Simulation summary

Q: What does DFT (PBEsol) give for BaAg2ZnSi (Imm2)?
A: The formation energy from the elements is -0.18 eV per atom.

Q: What does DFT (LDA) give for ScAlSb₂ (P6₃mc)?
A: The D(E) averaged from about 0.2 eV below to about 0.2 eV above EF is 0.201 states/eV per atom.

Q: What does SevenNet-l3i5 (machine-learned potential) give for WIr₄ (I4/m)?
A: The mean atomic volume is 14.8 Å³ per atom.

Q: What does PET-MAD-S 1.6 (machine-learned potential) give for TaSi₃C₂Ge₂ (P4̄m2)?
A: The B0 is 147 GPa.

Q: What does DFT (PBEsol) give for CsTaF6 (R-3)?
A: The mean atomic volume is 25.9 Å³ per atom.

Q: What does DFT (PBEsol) give for Ti₂MnCdC (I4/mmm) (in the Sc₂MnCdC lattice)?
A: The D(E) averaged from about 0.4 eV below to about 0.4 eV above EF is 0.966 states/eV per atom and the highest spin magnetic moment among all atomic sites is 1.488 μ_B.

Q: What does PBEsol+SOC give for MnFe₂Ni (P4/mmm) (remark: doubtful)?
A: The magnetic moment per atom is 0.70 μB per atom.

Q: What does DFT (PBEsol) give for Fr₂AsOF₅ (I4mm) (under uniaxial strain of -0.8% in the [110] direction) (remark: doubtful)?
A: The orientationally averaged effective hole mass (harmonic average) is 2.453 m0.

Q: What does hybrid DFT (HSE06) give for MgCrMoO₆ (Cm)?
A: The magnetic moment per atom is 0.22 μB per atom.

Task: estimate the SCAN result for Mg2NiGaO6 (R3) (on the lattice of Mg2PtGaO6).
Answer: computed E_gap 0.00 eV

Q: What does DFT (r2SCAN) give for Y2Si2Se7 (C2/m)?
A: The computed E_gap is 0.85 eV.

Task: estimate the optPBE-vdW result for SrMnIrAs2 (F222) (+0.8% uniaxial strain along [001]).
Answer: D(E) averaged from about 0.4 eV below to about 0.4 eV above EF 0.529 states/eV per atom, highest spin magnetic moment among all atomic sites 2.710 μ_B, elastic strain energy 0.103 meV per atom and stress along the uniaxial loading direction (positive for tension) 0.340 GPa

Q: What does r2SCAN+rVV10 give for Pb₄Bi₄Se₅Te₅ (Pm)?
A: The distance from bismuth to the closest atom in its first coordination shell is 2.858 Å and the maximum distance from Bi to its first-shell neighbors is 3.288 Å.

Q: What does hybrid DFT (HSE06) give for Ga2Al4As3Sb3 (P3m1)?
A: The computed direct band gap is 0.579 eV and the median energy of optical transitions is 4.514 eV.

Task: estimate the OFR2 result for Sn₃C₂ (I4̄m2) (remark: doubtful: it includes the strain energy of another functional's geometry).
Answer: formation energy from the elements 0.90 eV per atom

Task: estimate the N12 result for Pb₄Sn₃S₆Se (Cm) (at 2 gigapascals).
Answer: computed E_gap 0.24 eV

Q: What does DFT (r2SCAN) give for Mo₄Ag (I4/m)?
A: The elastic stiffness coefficient c33 is 341.6 GPa, the elastic stiffness coefficient c44 is 72.04 GPa, the ν_VRH is 0.372, the longitudinal acoustic velocity (polycrystalline average) is 5.483 km/s, the speed of sound (shear waves, polycrystal) is 2.477 km/s and the Debye temperature from elastic wave velocities is 330.1 K.

Task: estimate the DFT (r2SCAN) result for HgZn₆S₇ (R3m).
Answer: lowest photon energy hν with α ≥ 10 μm⁻¹ 3.226 eV, optical reflectivity at a wavelength of 589 nm 20.00 %, refractive index at 589 nm 2.614, extinction coefficient k at 589 nm 0.102, refractive index at 193 nm 3.074 and extinction coefficient k at 193 nm 2.095

Task: estimate the r2SCAN+SOC result for Mg₂PtPd₃ (Cmmm) (under biaxial strain of +1.5% in the (001) plane).
Answer: mean atomic volume 15.5 Å³ per atom

Q: What does GLLB-SC give for Ne (Im3̄m) (remark: doubtful)?
A: The orientationally averaged effective hole mass (harmonic average) is 2.411 m0.

Task: estimate the HSE06+BSE result for C₄F₆ (R3̄m) (at 3 gigapascals).
Answer: ground-state direct-exciton binding energy 4.414 eV, lowest dipole-allowed exciton energy 6.233 eV and real part of the complex refractive index at 589 nm with excitonic effects 1.544

Task: estimate the DFT (LDA) result for CdMnSe₂ (Cm) (under biaxial strain of +1.6% in the (001) plane) (remark: doubtful).
Answer: orientationally averaged effective hole mass (harmonic average) 0.317 m0

Q: What does AM05 give for Co₂PdCu₂ (C2/m) (parallel (FM) spin order)?
A: The magnetic moment per atom is 0.68 μB per atom.

In the lab, Si (Fd-3m) shows a bulk modulus of 99 GPa (diamond).
Q: What does Tersoff (force field) give for Si?
A: The B0 is 98 GPa.

Task: estimate the WC result for CsPbBr3 (P4/mbm).
Answer: computed direct band gap 1.773 eV

Task: estimate the SevenNet-l3i5 (machine-learned potential) result for Ba₃NiN₂O (P4/mmm).
Answer: B0 57 GPa

Task: estimate the DFT (PBEsol) result for L10 AuCu (P4/mmm) (+1.6% uniaxial strain along [110], other dimensions held) (remark: doubtful).
Answer: mean Fermi velocity ⟨vF⟩ 9.237 10⁵ m/s

Task: estimate the MACE-MPA-0 (machine-learned potential) result for LaPd₄Si (Cmmm).
Answer: mean atomic volume 18.1 Å³ per atom

Q: What does MACE-MPA-0 (machine-learned potential) give for VGe₂ (P6₂22) (under biaxial strain of +1.2% in the (112̄0) plane)?
A: The mean atomic volume is 14.9 Å³ per atom.

Task: estimate the rev-vdW-DF2 result for TeAsCl (P3m1).
Answer: Hill shear modulus 19.27 GPa, Young's modulus (Voigt–Reuss–Hill average) 48.09 GPa, elastic stiffness coefficient c11 78.75 GPa, elastic stiffness coefficient c12 19.26 GPa and elastic stiffness coefficient c13 17.85 GPa

Task: estimate the DFT (PBEsol) result for Ga₇P₂As₂Sb₃ (R3m).
Answer: mean atomic volume 24.4 Å³ per atom

Q: What does BEEF-vdW give for Nb₅Mo₄Co (P4/mmm)?
A: The D(E) averaged from about 0.2 eV below to about 0.2 eV above EF is 0.797 states/eV per atom.